Relaxed structures from a DFT study of an As vacancy near the interface of HfO2 on In-terminated InAs(001)

They can include metastable forms and reference structures, such as a clean host or a free molecule. Learned potentials proposed many of the starting structures, and made any amorphous part.

A periodic cell (As39H2Hf42In48O95, charge +1), relaxed in r2SCAN:
226
Lattice="12.2171 0 0 0 12.2171 0 -0.5656 0.4822 28.2393" pbc="T T T"
O 0.907 0.738 0.065
In 5.898 3.241 0.21
In 12.054 2.752 0.26
In 8.621 6.869 0.414
In 9.292 11.889 0.451
In 2.783 6.491 0.745
In 2.87 0.079 0.761
As 10.682 7.932 1.598
As 1.228 4.609 1.709
As 7.389 4.867 1.697
As 10.379 1.596 1.842
As 4.548 8.003 1.849
As 7.369 10.76 1.786
As 4.586 1.645 1.927
As 1.319 10.638 2.028
In 2.907 3.203 3.233
In 11.912 6.19 3.193
In 9.042 9.252 3.23
In 12.014 0.094 3.33
In 8.864 3.265 3.257
In 5.917 6.308 3.34
In 5.991 0.075 3.434
In 2.913 9.22 3.501
As 1.37 1.651 4.773
As 10.462 4.683 4.813
As 4.361 4.754 4.806
As 1.285 7.62 4.827
As 7.519 7.771 4.83
As 10.473 10.798 4.84
As 7.48 1.682 4.884
As 4.445 10.793 4.958
In 2.838 0.117 6.347
In 12.036 3.135 6.295
In 5.887 3.221 6.314
In 12.024 9.236 6.306
In 9.011 0.122 6.378
In 2.801 6.157 6.395
In 8.97 6.211 6.363
In 6.004 9.256 6.403
As 4.337 1.697 7.826
As 4.392 7.711 7.838
As 10.568 1.61 7.895
As 1.285 4.624 7.925
As 7.419 4.706 7.88
As 10.534 7.707 7.881
As 1.351 10.738 7.854
As 7.554 10.763 7.926
In 5.929 0.157 9.21
In 9.012 3.183 9.325
In 5.847 6.196 9.395
In 12.026 6.196 9.444
In 2.879 9.196 9.381
In -0.179 12.213 9.402
In 2.795 3.093 9.455
In 9.074 9.2 9.471
As 4.389 10.888 10.74
As 7.474 1.613 10.752
As 4.302 4.692 10.924
As 1.269 1.526 10.991
As 10.398 4.75 10.954
As 1.348 7.714 10.989
As 7.406 7.701 10.952
As 10.687 10.618 11.045
In 6.015 3.203 12.243
In 6.184 9.675 12.161
In 8.926 12.172 12.192
In 11.911 3.137 12.367
In 2.854 12.208 12.465
In 2.785 6.188 12.574
In 8.847 6.201 12.589
In -0.004 9.158 12.796
As 4.485 1.637 13.673
As 10.057 1.756 13.688
As 2.39 9.936 13.711
As 1.188 4.501 14.033
As 7.723 10.691 13.969
As 7.159 4.752 14.073
As 10.525 7.552 14.176
In 4.869 6.064 14.636
In 6.053 12.36 15.087
In 3.025 3.078 15.261
In 8.373 2.852 15.485
In 11.467 5.455 15.523
In 11.049 0.681 15.761
In 9.543 9.236 15.906
O 3.821 4.88 16.032
O 11.142 10.844 16.023
O 9.95 4.109 16.199
In 3.163 10.091 16.163
O 5.206 10.872 16.257
O 6.74 1.716 16.436
O 2.762 1.629 16.655
O -0.105 2.186 16.804
H 8.168 9.518 16.9
O 9.577 1.527 17.154
O 1.544 9.331 17.381
O 10.874 8.408 17.541
O 8.458 6.613 17.643
O 11.75 5.351 17.687
O 5.555 6.446 17.73
O 4.106 9.145 17.821
Hf -0.246 10.206 17.79
Hf 10.693 3.291 17.915
Hf 3.941 5.354 18.022
Hf 1.469 1.755 18.053
Hf 5.713 10.398 18.214
Hf 5.841 1.849 18.273
O 4.726 3.41 18.259
O 0.744 12.015 18.284
Hf 10.232 6.75 18.532
O 4.904 12.319 18.496
O 2.279 3.917 18.55
O 10.107 10.923 18.63
O 7.527 11.445 18.591
O 2.31 6.569 18.686
Hf 9.073 0.517 18.896
Hf 7.046 6.83 18.952
O 6.927 8.917 19.028
Hf 2.574 8.704 19.131
O 7.582 2.105 19.215
O 0.098 3.141 19.249
O 9.74 4.676 19.198
Hf 0.803 5.198 19.439
O 10.009 2.2 19.648
O 2.587 1.318 19.701
O 0.436 9.671 19.715
Hf 8.643 9.976 19.77
O 2.869 10.647 19.756
O 9.061 7.83 19.883
O 4.354 5.146 20.045
O 11.793 6.914 19.952
O 7.211 5.116 20.068
Hf 3.497 3.282 20.216
O 4.317 7.967 20.198
O 5.317 10.49 20.252
O 5.069 1.939 20.389
Hf 8.443 3.567 20.355
Hf 1.215 11.555 20.458
Hf 4.229 12.173 20.462
O 11.707 0.35 20.574
O 9.002 11.888 20.794
O 2.137 4.934 20.995
Hf 11.531 2.419 21.139
O 1.838 7.897 21.122
Hf -0.066 8.446 21.291
O 10.223 9.575 21.278
O -0.295 4.59 21.408
Hf 3.466 6.535 21.42
O 6.871 7.337 21.505
Hf 5.61 8.938 21.512
O 7.669 9.798 21.707
O 1.204 2.552 21.864
O 2.651 12.202 21.851
O 5.808 12.391 21.893
O 6.971 3.326 22.024
O 9.721 3.265 22.008
O 8.872 5.866 22.033
Hf 8.868 7.971 22.032
Hf 10.579 11.54 22.133
O 0.406 10.5 22.19
O 3.728 2.929 22.256
Hf 6.89 5.346 22.35
O 4.98 5.62 22.518
Hf 5.509 1.996 22.601
O 10.852 7.456 22.648
O 11.187 1.192 22.732
Hf 10.555 5.125 22.824
O 4.235 8.079 22.785
Hf 1.404 4.505 22.898
Hf 2.323 1.495 23.247
O 5.576 10.15 23.231
Hf 7.152 11.444 23.17
O 2.721 5.92 23.319
O 9.038 12.282 23.451
O 0.081 5.676 23.857
Hf 9.852 1.971 24.019
O 8.605 8.076 23.986
O 4.096 1.097 24.099
O 6.694 1.089 24.087
O 11.114 3.537 24.135
O 10.852 10.65 24.069
O 1.898 3.205 24.329
O 1.018 0.449 24.361
O 6.847 5.377 24.352
Hf 4.524 6.172 24.439
Hf 0.74 10.614 24.4
Hf 4.273 9.284 24.566
O 9.824 5.759 24.688
O 0.385 8.604 24.693
O 2.759 10.616 24.724
Hf 10.596 7.845 24.818
O 8.382 3.051 24.88
O 7.754 10.551 24.96
O 5.764 7.841 25.067
O 3.194 7.682 25.258
O 4.133 4.57 25.436
O 10.647 0.97 25.557
Hf 11.582 4.83 25.734
Hf 7.476 8.604 25.734
Hf 9.607 11.224 25.665
Hf 8.257 4.891 25.895
Hf 7.007 1.844 25.95
O 9.71 9.153 26.049
Hf 3.924 12.277 26.003
Hf 1.356 7.383 26.096
O 5.069 10.459 26.054
O 1.369 5.354 26.202
Hf 0.356 1.013 26.318
Hf 2.539 3.687 26.307
O 11.525 6.842 26.266
O 0.245 11.12 26.341
O 2.437 1.464 26.489
O 8.219 0.504 26.644
O 0.267 3.134 26.579
O 8.099 6.776 26.61
O 5.286 1.29 26.704
O 6.911 3.657 26.965
O 10.022 4.354 26.968
H 2.919 6.725 27.388
O 1.033 8.449 27.742
O 6.933 8.906 27.673
O 10.094 11.187 27.674
O 3.508 11.492 27.848
O 3.376 4.081 28.007
In -0.404 9.999 28.167
In 5.18 10.106 28.214

A periodic cell (As39H2Hf42In48O95, charge +3), relaxed in r2SCAN:
226
Lattice="12.2171 0 0 0 12.2171 0 -0.5656 0.4822 28.2393" pbc="T T T"
O 0.884 0.736 0.062
In 5.888 3.255 0.209
In 12.042 2.753 0.261
In 8.624 6.877 0.405
In 9.294 11.888 0.455
In 2.867 0.098 0.737
In 2.783 6.492 0.736
As 10.68 7.945 1.595
As 1.226 4.614 1.701
As 7.389 4.88 1.691
As 10.374 1.601 1.845
As 4.55 8.003 1.838
As 7.366 10.761 1.78
As 4.581 1.656 1.92
As 1.318 10.668 2.027
In 2.91 3.22 3.219
In 8.867 3.282 3.238
In 11.915 6.202 3.172
In 9.046 9.271 3.222
In 12.013 0.119 3.335
In 5.92 6.319 3.331
In 5.999 0.09 3.411
In 2.923 9.244 3.467
As 1.374 1.684 4.78
As 10.466 4.7 4.797
As 4.369 4.763 4.806
As 1.296 7.647 4.791
As 7.519 7.794 4.824
As 10.466 10.822 4.846
As 7.484 1.698 4.864
As 4.449 10.815 4.936
In 2.849 0.137 6.317
In 5.899 3.221 6.295
In 12.048 3.184 6.288
In 8.974 6.226 6.329
In 12.049 9.263 6.262
In 9 0.156 6.371
In 2.813 6.201 6.352
In 6.012 9.294 6.375
As 4.359 1.692 7.825
As 4.401 7.75 7.823
As 10.55 7.736 7.83
As 1.364 10.765 7.835
As 10.573 1.651 7.877
As 1.294 4.713 7.917
As 7.428 4.72 7.86
As 7.52 10.814 7.934
In 5.894 0.161 9.282
In 9.028 3.223 9.303
In 5.88 6.242 9.339
In 2.89 9.234 9.344
In 2.827 3.156 9.362
In 12.009 6.268 9.433
In 9.103 9.253 9.379
In -0.154 12.267 9.355
As 7.487 1.656 10.748
As 1.292 1.639 10.9
As 4.375 4.702 10.904
As 7.495 7.706 10.872
As 4.354 10.848 10.862
As 10.435 4.773 10.951
As 1.347 7.821 11.029
As 10.7 10.66 10.97
In 6.301 9.647 12.069
In 8.988 12.236 12.134
In 6.069 3.232 12.27
In 2.48 5.854 12.267
In 11.877 3.105 12.367
In 2.864 12.394 12.396
In 9.001 6.338 12.553
In -0.009 9.312 12.783
As 4.533 1.723 13.723
As 10.237 1.601 13.755
As 7.83 10.652 13.887
As 7.448 4.685 13.956
As 1.194 4.458 14.081
As 10.621 7.636 14.187
As 1.528 11.062 14.229
In 5.93 12.093 14.788
In 3.06 3.118 15.346
In 11.799 0.398 15.391
In 8.597 2.782 15.47
In 11.523 5.551 15.567
In 9.531 9.217 15.948
O 3.979 4.824 16.108
In 6.094 4.845 16.129
O 11.083 10.753 16.07
O 10.064 4.162 16.157
In 3.05 10.203 16.247
O 5.1 10.864 16.19
O 2.658 1.603 16.622
O 6.685 2.78 16.633
O -0.184 2.014 16.797
H 8.057 9.4 16.807
O 9.373 1.685 17.205
O 1.505 9.29 17.368
O 10.819 8.355 17.572
O 11.756 5.387 17.71
O 5.663 6.151 17.729
O 8.391 6.524 17.695
O 4.081 9.159 17.795
Hf -0.306 10.16 17.828
Hf 10.675 3.226 17.868
Hf 1.401 1.685 18.067
Hf 3.756 5.384 18.117
Hf 5.71 10.415 18.195
O 0.755 11.952 18.272
Hf 5.839 1.985 18.365
O 4.573 3.422 18.376
O 2.21 3.996 18.547
O 7.548 11.405 18.507
O 4.986 12.385 18.454
Hf 10.189 6.695 18.559
O 2.211 6.622 18.695
O 10.102 10.886 18.651
Hf 9.078 0.509 18.857
O 6.882 8.906 19.008
Hf 7.046 6.81 19.079
Hf 2.548 8.713 19.144
O 0.084 3.092 19.215
O 9.741 4.615 19.187
O 7.556 2.002 19.37
Hf 0.708 5.182 19.489
O 2.6 1.346 19.677
O 10.021 2.148 19.669
O 0.458 9.626 19.727
O 2.872 10.681 19.708
Hf 8.613 9.968 19.774
O 8.992 7.792 19.88
O 11.722 6.899 20.001
O 7.207 5.055 20.098
O 4.294 5.197 20.058
O 4.304 7.956 20.159
O 5.312 10.506 20.209
Hf 3.41 3.273 20.265
O 5.037 1.978 20.418
Hf 8.458 3.51 20.387
Hf 4.229 12.199 20.43
Hf 1.21 11.499 20.499
O 11.728 12.54 20.565
O 8.981 11.853 20.772
O 2.101 4.964 21.011
Hf 11.535 2.388 21.137
O 1.827 7.905 21.14
Hf -0.085 8.43 21.33
O 10.21 9.542 21.263
O -0.318 4.553 21.393
O 6.843 7.315 21.448
Hf 3.441 6.556 21.456
Hf 5.598 8.947 21.487
O 7.65 9.774 21.697
O 1.24 2.552 21.815
O 2.66 12.199 21.83
O 5.782 12.394 21.883
O 9.721 3.239 22.023
O 8.855 5.856 22.043
Hf 8.852 7.96 22.042
O 6.969 3.307 22.066
Hf 10.553 11.527 22.127
O 0.394 10.473 22.196
O 3.719 2.954 22.289
Hf 6.88 5.318 22.375
O 4.976 5.634 22.531
Hf 5.489 1.992 22.62
O 11.196 1.17 22.725
O 10.826 7.445 22.667
Hf 10.543 5.114 22.832
O 4.217 8.101 22.755
Hf 1.4 4.496 22.914
Hf 2.309 1.483 23.249
O 5.566 10.144 23.21
Hf 7.131 11.451 23.177
O 2.716 5.908 23.341
O 9.022 12.293 23.417
O 0.069 5.671 23.842
Hf 9.845 1.963 24.013
O 8.577 8.06 23.986
O 4.075 1.085 24.097
O 6.674 1.072 24.098
O 11.117 3.526 24.13
O 10.83 10.649 24.06
O 1.873 3.181 24.332
O 1.012 0.438 24.361
O 6.831 5.359 24.372
Hf 0.721 10.604 24.419
Hf 4.522 6.151 24.462
Hf 4.262 9.279 24.554
O 9.815 5.741 24.689
O 0.361 8.592 24.689
O 2.741 10.601 24.722
Hf 10.573 7.831 24.833
O 8.381 3.037 24.888
O 7.747 10.551 24.949
O 5.751 7.834 25.054
O 3.187 7.675 25.248
O 4.133 4.541 25.442
O 10.636 0.959 25.55
Hf 11.577 4.82 25.734
Hf 7.457 8.605 25.732
Hf 9.597 11.218 25.676
Hf 8.252 4.88 25.911
Hf 7.001 1.835 25.961
O 9.688 9.146 26.049
O 5.063 10.453 26.041
Hf 3.916 12.264 26.005
Hf 1.349 7.378 26.091
O 1.367 5.347 26.184
Hf 0.341 1.014 26.318
Hf 2.531 3.676 26.316
O 11.518 6.829 26.269
O 0.228 11.115 26.344
O 2.426 1.453 26.505
O 8.212 0.49 26.648
O 0.262 3.132 26.582
O 8.095 6.774 26.604
O 5.275 1.281 26.701
O 6.908 3.647 26.977
O 10.021 4.347 26.975
H 2.913 6.719 27.378
O 1.027 8.448 27.737
O 6.922 8.905 27.669
O 10.088 11.178 27.679
O 3.505 11.484 27.849
O 3.36 4.088 28.013
In -0.401 10.001 28.179
In 5.174 10.103 28.208

A periodic cell (As39H2Hf42In48O95, charge +3), relaxed in r2SCAN:
226
Lattice="12.2171 0 0 0 12.2171 0 -0.5656 0.4822 28.2393" pbc="T T T"
O 0.839 0.723 0.057
In 11.996 2.757 0.224
In 5.889 3.265 0.16
In 8.619 6.889 0.387
In 9.296 11.899 0.431
In 2.882 0.161 0.637
In 2.762 6.521 0.744
As 10.674 7.96 1.598
As 1.21 4.619 1.695
As 7.366 4.899 1.688
As 4.545 8.029 1.847
As 7.36 10.784 1.778
As 10.364 1.609 1.861
As 4.58 1.676 1.909
As 1.336 10.721 1.982
In 2.886 3.223 3.235
In 11.927 6.226 3.192
In 9.045 9.291 3.24
In 8.856 3.312 3.254
In 5.997 0.11 3.435
In 12.013 0.124 3.354
In 5.913 6.341 3.356
In 2.938 9.307 3.476
As 1.365 1.695 4.811
As 10.464 4.734 4.812
As 4.353 4.779 4.809
As 1.306 7.698 4.792
As 7.523 7.813 4.848
As 7.472 1.725 4.883
As 10.466 10.832 4.872
As 4.45 10.854 4.973
In 12.046 3.223 6.344
In 12.048 9.279 6.336
In 2.852 0.18 6.406
In 8.988 0.167 6.415
In 5.891 3.26 6.357
In 2.833 6.245 6.403
In 9.008 6.27 6.405
In 6.018 9.308 6.44
As 10.559 1.676 7.892
As 4.353 1.755 7.895
As 7.42 4.776 7.886
As 10.592 7.746 7.927
As 4.401 7.782 7.874
As 1.372 10.78 7.888
As 1.299 4.762 7.95
As 7.522 10.83 7.984
In 5.902 0.205 9.364
In 9.022 3.255 9.352
In -0.166 12.297 9.41
In 2.85 3.261 9.496
In 5.878 6.267 9.451
In 2.864 9.231 9.463
In 9.097 9.254 9.484
In -0.113 6.316 9.609
As 7.492 1.707 10.805
As 1.287 1.672 10.914
As 4.377 10.858 10.892
As 4.344 4.825 11.019
As 10.408 4.82 10.972
As 7.478 7.735 10.981
As 10.704 10.686 11.021
As 1.513 7.758 11.21
In 6.304 9.706 12.218
In 8.992 12.272 12.225
In 6.071 3.331 12.325
In 11.935 3.22 12.389
In 2.859 12.396 12.415
In 8.902 6.24 12.679
In 0.015 9.285 12.809
In 3.074 6.305 12.932
As 4.527 1.718 13.657
As 10.21 1.743 13.747
As 1.256 4.566 14.031
As 7.779 10.792 14.001
As 7.279 4.741 14.193
As 10.604 7.611 14.184
As 1.487 11.095 14.236
In 6.014 12.388 15.097
In 5.198 6.149 15.223
In 3.017 3.065 15.274
In 11.726 0.452 15.38
In 8.491 2.743 15.545
In 11.543 5.494 15.547
In 9.527 9.233 15.919
O 10.053 4.13 16.145
O 3.777 4.838 16.07
O 11.075 10.782 16.059
In 3.066 10.22 16.215
O 5.111 10.872 16.196
O 6.694 1.703 16.438
O 2.723 1.583 16.631
O -0.131 2.032 16.787
H 8.082 9.416 16.834
O 9.447 1.666 17.183
O 1.51 9.3 17.35
O 5.53 6.391 17.493
O 8.427 6.566 17.594
O 10.832 8.371 17.564
O 11.777 5.366 17.698
O 4.066 9.144 17.778
Hf -0.304 10.17 17.806
Hf 10.699 3.222 17.85
Hf 1.446 1.697 18.057
Hf 3.848 5.313 18.052
Hf 5.688 10.377 18.182
Hf 5.824 1.829 18.279
O 4.687 3.377 18.28
O 0.768 11.952 18.288
O 2.261 3.91 18.546
Hf 10.2 6.7 18.535
O 7.51 11.411 18.534
O 4.882 12.294 18.477
O 10.082 10.897 18.63
O 2.27 6.551 18.687
Hf 9.053 0.514 18.83
Hf 7.009 6.795 18.862
O 6.886 8.874 18.97
O 9.735 4.625 19.145
Hf 2.546 8.674 19.112
O 0.093 3.087 19.217
O 7.547 2.063 19.252
Hf 0.756 5.159 19.45
O 10.003 2.153 19.65
O 2.592 1.306 19.698
O 0.44 9.617 19.708
Hf 8.605 9.96 19.746
O 2.866 10.61 19.751
O 8.986 7.782 19.852
O 4.355 5.144 20.023
O 7.207 5.117 20.009
O 11.739 6.877 19.969
Hf 3.478 3.242 20.218
O 4.306 7.929 20.159
O 5.321 10.463 20.215
Hf 8.439 3.546 20.324
O 5.05 1.907 20.398
Hf 1.203 11.497 20.464
Hf 4.219 12.139 20.452
O 11.706 12.523 20.562
O 8.97 11.859 20.761
O 2.138 4.903 20.99
Hf 11.517 2.377 21.118
O 1.82 7.857 21.114
O 10.201 9.531 21.242
Hf -0.084 8.406 21.292
O -0.304 4.551 21.384
Hf 3.448 6.513 21.415
O 6.844 7.315 21.529
Hf 5.591 8.909 21.49
O 7.648 9.77 21.681
O 1.198 2.523 21.849
O 2.639 12.165 21.843
O 5.782 12.359 21.887
O 9.709 3.237 21.993
O 6.954 3.313 21.993
O 8.861 5.831 22.004
Hf 8.846 7.941 22.006
Hf 10.545 11.509 22.098
O 0.386 10.46 22.183
O 3.717 2.909 22.259
Hf 6.874 5.329 22.333
O 4.962 5.591 22.515
Hf 5.503 1.978 22.579
O 10.829 7.43 22.648
O 11.171 1.155 22.713
Hf 10.545 5.097 22.805
O 4.204 8.062 22.76
Hf 1.4 4.469 22.889
Hf 7.134 11.417 23.141
Hf 2.311 1.464 23.227
O 5.562 10.116 23.21
O 2.709 5.888 23.32
O 9.019 12.255 23.428
O 0.072 5.644 23.835
Hf 9.823 1.954 23.979
O 8.585 8.055 23.97
O 4.076 1.069 24.099
O 6.685 1.073 24.067
O 11.098 3.51 24.122
O 10.828 10.622 24.051
O 1.893 3.17 24.333
O 6.841 5.357 24.339
O 1.013 0.436 24.366
Hf 4.505 6.147 24.434
Hf 0.716 10.595 24.38
Hf 4.249 9.261 24.539
O 9.813 5.735 24.674
O 0.368 8.588 24.687
O 2.735 10.59 24.711
Hf 10.574 7.831 24.803
O 8.371 3.035 24.875
O 7.733 10.535 24.941
O 5.739 7.82 25.052
O 3.175 7.659 25.249
O 10.616 0.954 25.532
O 4.127 4.56 25.468
Hf 9.582 11.204 25.64
Hf 11.576 4.814 25.711
Hf 7.456 8.589 25.7
Hf 6.989 1.828 25.931
Hf 8.244 4.882 25.869
O 9.687 9.138 26.039
O 5.054 10.449 26.024
Hf 3.916 12.252 25.974
Hf 1.337 7.374 26.087
O 1.362 5.344 26.193
O 11.513 6.824 26.248
Hf 0.311 0.999 26.291
Hf 2.519 3.672 26.302
O 0.22 11.109 26.327
O 2.414 1.425 26.549
O 8.195 0.488 26.638
O 0.26 3.122 26.573
O 8.084 6.765 26.601
O 5.265 1.28 26.686
O 6.9 3.647 26.955
O 10.023 4.335 26.965
H 2.912 6.716 27.4
O 1.012 8.447 27.742
O 6.924 8.915 27.655
O 10.075 11.177 27.663
O 3.521 11.475 27.844
O 3.34 4.033 28.031
In -0.412 10.012 28.146
In 5.182 10.111 28.181

A periodic cell (As39H2Hf42In48O95, charge +2, net moment 1 μB), relaxed in r2SCAN:
226
Lattice="12.2171 0 0 0 12.2171 0 -0.5656 0.4822 28.2393" pbc="T T T"
O 0.893 0.735 0.057
In 5.895 3.259 0.223
In 12.056 2.754 0.262
In 8.623 6.879 0.411
In 9.298 11.897 0.455
In 2.781 6.509 0.749
In 2.865 0.092 0.755
As 10.674 7.954 1.605
As 1.228 4.625 1.709
As 7.387 4.89 1.705
As 10.378 1.611 1.848
As 7.364 10.777 1.782
As 4.574 1.665 1.929
As 4.545 8.019 1.857
As 1.308 10.671 2.04
In 2.909 3.233 3.244
In 11.921 6.218 3.191
In 9.04 9.283 3.237
In 8.871 3.292 3.258
In 5.995 0.103 3.427
In 12.012 0.131 3.358
In 5.921 6.333 3.355
In 2.917 9.26 3.497
As 1.372 1.7 4.801
As 10.466 4.721 4.812
As 4.366 4.779 4.827
As 1.29 7.665 4.821
As 7.515 7.814 4.846
As 7.477 1.716 4.881
As 10.461 10.834 4.863
As 4.445 10.836 4.958
In 5.899 3.243 6.333
In 12.05 3.21 6.315
In 12.039 9.282 6.305
In 2.856 0.169 6.357
In 8.992 0.168 6.393
In 2.823 6.228 6.389
In 8.985 6.256 6.36
In 5.997 9.307 6.41
As 4.355 1.729 7.871
As 10.563 1.673 7.886
As 1.293 4.738 7.938
As 7.428 4.759 7.882
As 4.397 7.775 7.868
As 10.549 7.756 7.881
As 1.365 10.792 7.86
As 7.512 10.831 7.959
In 5.896 0.186 9.321
In 9.02 3.244 9.322
In 2.832 3.22 9.426
In 5.868 6.249 9.399
In 2.861 9.248 9.403
In 9.074 9.261 9.429
In -0.169 12.29 9.376
In -0.161 6.311 9.493
As 7.492 1.687 10.784
As 1.288 1.656 10.906
As 4.373 10.856 10.888
As 4.317 4.8 10.962
As 10.442 4.795 10.951
As 7.453 7.747 10.952
As 10.68 10.685 10.992
As 1.406 7.795 11.086
In 5.981 3.264 12.23
In 6.286 9.699 12.213
In 8.983 12.256 12.184
In 11.962 3.205 12.376
In 2.867 12.404 12.394
In 9.017 6.354 12.555
In 2.903 6.29 12.713
In 0.002 9.299 12.752
As 4.517 1.715 13.696
As 10.254 1.686 13.723
As 7.467 4.621 13.993
As 7.781 10.796 14.001
As 1.249 4.573 14.056
As 10.622 7.636 14.204
As 1.513 11.075 14.218
In 6.032 12.392 15.101
In 3.062 3.146 15.283
In 11.789 0.438 15.365
In 8.562 2.65 15.515
In 11.513 5.482 15.534
In 5.91 5.61 15.739
In 9.496 9.293 15.876
O 3.967 4.917 16.047
O 11.072 10.792 16.063
O 10.024 4.122 16.165
In 3.078 10.217 16.207
O 5.12 10.886 16.217
O 6.709 1.744 16.438
O 2.736 1.649 16.631
O -0.128 2.042 16.78
H 8.088 9.372 16.867
O 9.469 1.643 17.195
O 1.514 9.309 17.352
O 10.823 8.371 17.557
O 11.762 5.363 17.698
O 5.617 6.341 17.657
O 8.389 6.533 17.666
O 4.075 9.141 17.777
Hf -0.31 10.159 17.798
Hf 10.702 3.219 17.861
Hf 1.446 1.696 18.046
Hf 3.797 5.347 18.079
Hf 5.688 10.39 18.199
Hf 5.83 1.847 18.284
O 4.701 3.405 18.274
O 0.772 11.959 18.283
O 2.267 3.956 18.523
Hf 10.204 6.7 18.516
O 7.516 11.411 18.537
O 4.893 12.312 18.484
O 10.088 10.888 18.638
O 2.245 6.583 18.681
Hf 9.066 0.504 18.836
O 6.88 8.902 19.029
Hf 7.066 6.821 19.061
Hf 2.546 8.699 19.115
O 0.11 3.091 19.217
O 9.738 4.611 19.167
O 7.557 2.048 19.258
Hf 0.736 5.168 19.466
O 2.613 1.353 19.686
O 10.019 2.142 19.655
O 0.443 9.616 19.706
O 2.865 10.639 19.734
Hf 8.609 9.968 19.765
O 8.991 7.775 19.861
O 4.347 5.175 20.013
O 11.729 6.882 19.968
O 7.212 5.07 20.079
Hf 3.485 3.249 20.223
O 4.306 7.947 20.158
O 5.305 10.484 20.232
Hf 8.453 3.514 20.347
O 5.064 1.929 20.399
Hf 1.193 11.487 20.474
Hf 4.215 12.167 20.459
O 11.714 12.528 20.569
O 8.978 11.856 20.765
O 2.138 4.916 20.98
Hf 11.526 2.381 21.128
O 1.821 7.869 21.116
O 10.201 9.532 21.247
Hf -0.084 8.414 21.302
O -0.303 4.559 21.381
Hf 3.451 6.534 21.422
O 6.852 7.307 21.451
Hf 5.599 8.929 21.491
O 7.651 9.77 21.702
O 1.203 2.53 21.849
O 2.629 12.183 21.83
O 5.78 12.371 21.897
O 9.719 3.244 21.998
O 6.968 3.296 22.039
O 8.86 5.853 22.036
Hf 8.855 7.954 22.032
Hf 10.545 11.516 22.117
O 0.382 10.452 22.183
O 3.718 2.923 22.253
Hf 6.888 5.307 22.36
O 4.979 5.608 22.503
Hf 5.495 1.977 22.61
O 11.166 1.162 22.715
O 10.834 7.441 22.655
Hf 10.547 5.103 22.818
O 4.219 8.07 22.756
Hf 1.406 4.481 22.886
Hf 2.303 1.471 23.246
O 5.561 10.124 23.217
Hf 7.128 11.431 23.182
O 2.718 5.899 23.309
O 9.015 12.269 23.426
O 0.075 5.648 23.832
Hf 9.833 1.953 24.009
O 8.581 8.06 23.978
O 4.077 1.077 24.089
O 6.678 1.069 24.095
O 11.099 3.516 24.125
O 10.825 10.632 24.058
O 1.885 3.183 24.32
O 0.996 0.431 24.351
O 6.832 5.358 24.356
Hf 4.519 6.148 24.432
Hf 0.714 10.596 24.407
Hf 4.254 9.267 24.556
O 9.817 5.741 24.677
O 0.364 8.586 24.692
O 2.735 10.594 24.711
Hf 10.575 7.83 24.823
O 8.37 3.036 24.879
O 7.737 10.541 24.962
O 5.747 7.824 25.054
O 3.179 7.66 25.241
O 4.128 4.543 25.418
O 10.631 0.953 25.544
Hf 11.578 4.814 25.722
Hf 7.456 8.591 25.731
Hf 9.592 11.21 25.672
Hf 8.254 4.876 25.903
Hf 6.996 1.834 25.958
O 9.686 9.138 26.047
O 5.046 10.441 26.046
Hf 3.91 12.26 26.002
Hf 1.345 7.374 26.099
O 1.366 5.344 26.185
Hf 0.34 1.007 26.313
Hf 2.534 3.674 26.302
O 11.518 6.823 26.26
O 0.226 11.109 26.338
O 2.421 1.45 26.48
O 8.21 0.493 26.645
O 0.259 3.126 26.573
O 8.093 6.767 26.607
O 5.271 1.273 26.695
O 6.908 3.647 26.975
O 10.018 4.344 26.961
H 2.907 6.725 27.388
O 1.021 8.45 27.741
O 6.917 8.9 27.667
O 10.086 11.18 27.674
O 3.497 11.489 27.85
O 3.375 4.08 27.993
In -0.406 10.004 28.185
In 5.172 10.107 28.215
